Calculated properties

| formula | space group | method | result |
|---|---|---|---|
| Au3 Ca1 La6 | P6₃mc | DFT-r2SCAN | formation energy -0.55 eV per atom |
| cesium hexachloropalladate | Fm3̄m | DFT-r2SCAN | net magnetic moment 0.00 μB per atom |
| Cs6 Pd1 Rb1 Te2 | P1̄ | DFT-PBE | volume 61.2 Å³ per atom |
| permanganate of potash | I4₁/a | DFT-r2SCAN | electronic permittivity by r2SCAN 2.84 |
| K1 Pb5 Pd3 | P6/mmm | DFT-r2SCAN | density 9.67 g/cm³; states at Fermi level 0.61 per eV per atom |
| LiAgMnTe2 | P-42m | DFT-r2SCAN | largest atomic moment 4.27 μB; magnetisation 0.00 T; lead of parallel spins over the best other order -107.1 meV per magnetic atom |
| K3 Nb3 O13 Si2 | P31c | r2SCAN+rVV10 | density 3.88 g/cm³; energy above competing phases -9 meV/atom; cohesive energy 6.23 eV/atom |
| Pb2TiTcO6 | Pc | DFT-r2SCAN | formation energy -2.02 eV per atom |
| 3R-zirconium(II) chloride | R3m | diffusion Monte Carlo on cohesion (with LDA's fixed nodes) | cohesive energy by diffusion Monte Carlo 4.80 eV per atom |
| Sc2ZnGa | Cmcm | DFT-r2SCAN | density 5.00 g/cm³; energy above competing phases 68 meV/atom; cohesive energy 3.58 eV/atom; states at Fermi level 0.67 per eV per atom |
| Al1 B2 O6 Sc1 | R3̄ | DFT-HSE06 | computed least direct gap 6.75 eV |
| Na2BiSbSe4 | P2/m | r2SCAN+rVV10 | formation energy -0.79 eV per atom |